According to hybrid DFT (HSE06), tetragonal Li₂KSbS₄ in I-42m (applied [110]–[001] shear of +4.5%) has a theoretical lowest direct band-gap energy E_dir of 3.273 eV.
At the r2SCAN+rVV10 level, tetragonal Y-Ru-Ni compound Y₃RuNi₂ in P4/mmm shows an enthalpy of formation of -0.35 eV per atom.
At the DFT (r2SCAN) level, orthorhombic Zr-Ga-Al compound ZrGaAl₂ in Fmmm shows a theoretical band gap of 0.00 eV.
According to DFT (r2SCAN), orthorhombic indium thallium aluminum antimonide In₂TlAl₂Sb₅ in Imm2 (under 3 GPa) has a softest optical mode frequency at q = 0 (negative if unstable) of 19.14 1/cm.
According to DFT (r2SCAN), orthorhombic Ag-In-Au compound AgInAu₂ in Pmm2 has a theoretical band gap of 0.00 eV.
According to rev-vdW-DF2, Mg2ZrTi in P4mm has an electronic DOS in a window of about ±0.2 eV centered on the Fermi energy of 0.673 states/eV per atom and a mean magnitude of the group velocity on the Fermi surface of 3.371 10⁵ m/s.
According to DFT (PBEsol), rhombohedral Ca-Zn-Al compound CaZn₂Al in R-3m has an orientation-averaged ρλ product of 11.44 10⁻¹⁶ Ω m², a ρ0λ within the basal plane of 10.03 10⁻¹⁶ Ω m², a ρ0λ along c of 15.94 10⁻¹⁶ Ω m², a Poisson's ratio (Voigt–Reuss–Hill average) of 0.266, a longitudinal acoustic velocity (polycrystalline average) of 4.701 km s⁻¹ and a transverse wave speed cT in a polycrystalline solid of 2.656 km s⁻¹.
According to HSE03+SOC, hexagonal Ru₄C₂SSe in P-6m2 has an average volume per atom of 12.6 Å³ per atom.
At the MACE-MPA-0 (machine-learned potential) level, Mg2CdNd in Fm-3m shows an enthalpy of formation of -0.17 eV per atom.
At the vdW-DF2 level, trigonal barium vanadium palladium oxide BaV₂PdO₈ in P-3 ((11-20) plane strained biaxially by +2%, remaining dimensions unchanged) shows a strain energy Es of 3.147 meV atom⁻¹ and an average in-plane normal stress (+ tensile, − compressive) of 1.875 GPa.
According to r2SCAN+rVV10, orthorhombic beryllium mercury cadmium selenide BeHgCdSe₃ in Imm2 has a theoretical lowest direct band-gap energy E_dir of 0.820 eV.
At the DFT (r2SCAN) level, orthorhombic yttrium aluminum nitride YAl₂N₃ in Imm2 shows a static εr of 11.0.
At the DFT (PBEsol) level, hexagonal scandium hafnium carbide ScHfC₂ in P6₃/mmc shows an average volume per atom of 12.3 Å³ per atom.
According to hybrid DFT (HSE06), ScPtCoIn in F-43m has an electronic DOS in a window of about ±0.2 eV centered on the Fermi energy of 0.305 states/eV per atom, a spin polarization P close to the Fermi level of 17.21 %, a Hill shear modulus of 62.39 GPa, a Hill Young's modulus EH of 161.0 GPa, a c11 of 177.6 GPa and a c12 of 103.5 GPa.
According to PET-OMAD-S (machine-learned potential), 2H-copper gallium oxide in P6₃/mmc has a Debye temperature (elastic) of 447.8 K.
According to SCAN, TaPd3 in I4/mmm (on the lattice of TaNi3) has a theoretical band gap of 0.00 eV.